Computed values

With DFT (r2SCAN), we obtain for orthorhombic H4 Hf1 Ni3 (space group #31) a magnetic moment per atom of 0.00 μB per atom.
Calculations on cubic Co2 Hf1 Ta1 (space group #225) with DFT-PBEsol yield a magnetic moment per atom of 0.00 μB per atom.
With DFT (r2SCAN), we obtain for Li2CaSiO4 (space group I-42m) a magnetic moment per atom of 0.00 μB per atom.
Calculations on cubic Br1 K3 O1 (space group #221) with DFT-PBE yield a magnetic moment per atom of 0.00 μB per atom.
Calculations on trigonal Cr1 La1 Li3 N3 (space group #162) with DFT (r2SCAN) yield a magnetic moment per atom of 0.00 μB per atom.
With DFT (r2SCAN), we obtain for cubic H6 Pt1 Rb2 (space group #225) a magnetic moment per atom of 0.00 μB per atom.
With HSE06+D3, we obtain for orthorhombic Cl1 S1 Ti1 (space group #59) a magnetic moment per atom of 0.00 μB per atom.
Calculations on hexagonal Se2 W1 (space group #194) with DFT-PBE yield a magnetic moment per atom of 0.00 μB per atom.
Calculations on rhombohedral H6 N1 Si1 (space group #166) with r²SCAN+rVV10 yield a magnetic moment per atom of 0.00 μB per atom.
With DFT (r2SCAN), we obtain for rhombohedral Ba2 Pt4 Si1 (space group #160) a magnetic moment per atom of 0.00 μB per atom.
With DFT (r2SCAN), we obtain for orthorhombic Cl3 Na1 (space group #62) a magnetic moment per atom of 0.00 μB per atom.
Calculations on monoclinic As1 Cd3 I3 (space group #8) with DFT (r2SCAN) yield a magnetic moment per atom of 0.00 μB per atom.
Calculations on hexagonal Ag1 Nb1 Se2 (space group #194) with DFT (r2SCAN) yield a magnetic moment per atom of 0.00 μB per atom.
Calculations on tetragonal Ru1 Si1 Sr1 (space group #129) with DFT (r2SCAN) yield a magnetic moment per atom of 0.00 μB per atom.
Calculations on zavaritskite (BiOF) (space group #129) with r²SCAN+D4 yield a magnetic moment per atom of 0.00 μB per atom.
Calculations on tetragonal O6 Rh1 Sr2 Ta1 (space group #87) with DFT (r2SCAN) yield a magnetic moment per atom of 0.00 μB per atom.